DFT results

crystal, symmetry, method, result
Ag2GeS3, "Imm2, orthorhombic", r2SCAN with spin–orbit coupling, valence-band spin splitting 0.00 meV; valence-band spin-splitting coefficient α 0.13 eV Å; spin splitting ΔCB 5 meV; spin-splitting strength α in the conduction band 0.61 eV Å
NiW2B2, "Immm, orthorhombic", r2SCAN meta-GGA, shear modulus 210 GPa; E-modulus 524 GPa; transverse contraction ratio 0.25; density ρ 14.5 g/cm³; hydrostatic bulk modulus 347 GPa; universal anisotropy index A^U 0.18
Ni(IO3)2·2H2O, "Pbca, orthorhombic", r2SCAN+rVV10, nearest-neighbour bond length d(H–O) 0.98 angstrom; nearest-neighbour bond length d(I–O) 1.81 angstrom; nearest-neighbour bond length d(Ni–O) 2.03 angstrom
La3YGa4, P4/mmm, r2SCAN meta-GGA, ε2 at 3 eV excluding the intraband (Drude) term 10; ε2 at 5 eV excluding the intraband (Drude) term 5.5
In5FrS8, "C2/m, monoclinic", r2SCAN meta-GGA, electron effective mass mn* (density of states) 0.20 m_0; 300 K effective density of conduction-band states NC 2.2e+18 cm⁻³; ΔE to next CB 0.79 eV; effective mass of a hole (m*h) 1.5 m_0; hole DOS effective mass 3.4 m_0; Nv at 300 K 1.6e+20 cm⁻³
Al2GaTi, "I4/mmm, tetragonal", r2SCAN meta-GGA, mean atomic volume 15.6 Å³/atom
In2FeLa8, "C2/m, monoclinic", r2SCAN meta-GGA, nearest-neighbour bond length d(La–Fe) 2.59 angstrom; nearest-neighbour La–La distance 3.06 angstrom; nearest-neighbour bond length d(La–In) 3.41 angstrom
CsCl-type AgLi, "Pm-3m, cubic", r2SCAN meta-GGA, Drude plasma frequency 7.75 eV; RMS Fermi velocity 11.4 ×10⁵ m/s; ρ·λ 9.70 ×10⁻¹⁶ Ω m²